Simulation summary

| compound | system | functional | remark | surface preparation energy (distortion to the adsorption geometry) [eV] | energy cost of distorting the adsorbate from its free geometry to its adsorbed geometry [eV] | adsorbate-surface interaction energy relative to the deformed fragments [eV] | non-local van der Waals contribution to the adsorption energy [eV] |
|---|---|---|---|---|---|---|---|
| W(NtBu)2(NMe2)2 adsorbed on amorphous SiO2 with 4.1 Si-CH3 per nm² | molecularly adsorbed at 0.34 per nm² | r2SCAN+rVV10 | one small patch, and a learned potential made the glass | 0.02 | 0.03 | -0.91 | -0.67 |
| RuCp2 adsorbed on bare RuAl(110) | molecularly adsorbed at 1.00 per nm² | r2SCAN+rVV10 | at best metastable, as a reacted form is lower in r2SCAN+rVV10 | 0.07 | 0.15 | -1.18 | -0.55 |